Computed values

| crystal | symmetry | system | theory | remark | result |
|---|---|---|---|---|---|
| TiMn2S6 | C2/m, #12 | 2D sheet, 2 layers | rVV10 | - | net spin moment 0.65 μB per atom |
| La3MnGa3Ge2 | P-62m, #189 | - | PBEsol | not the ground state | lowest optical-branch frequency at the BZ center (negative for an imaginary mode) 78.55 cm^-1 |
| BaFeO6I | P312, #149 | neutral barium interstitial, 27-atom cell | B1WC | not the ground state; doubtful | calculated largest eigenvalue gap in the neighborhood of the Fermi level 0.609 eV |
| Zr7TiN8 | P4/mmm | neutral B interstitial, 32-atom cell | HSE06 | - | electronic density of states near the Fermi level (within about 0.4 eV) 0.251 states/eV per atom |
| InGa2Al3As6 | R3, #146 | phosphorus replacing arsenic (site 2 of 4), 1 in 24 | DD-RSH-CAM+SOC | - | calculated largest eigenvalue gap in the neighborhood of the Fermi level 1.681 eV; calculated HOMO-LUMO gap 1.681 eV |
| TiV2WN2 | Imm2, #44 | - | v2-sregTM | - | electronic density of states near the Fermi level (within about 0.2 eV) 0.762 states/eV per atom |
| Sb6S2Te7 | C2/m | I substituting for Te (site 2 of 4), 1 in 21 | BEEF-vdW | doubtful: it includes the strain energy of another functional's geometry | ΔE_sub -0.29 eV |
| TaNb2As | I-4 | (100) surface, 10.3 Å film | HSE06 | - | vacuum work function 3.83 eV |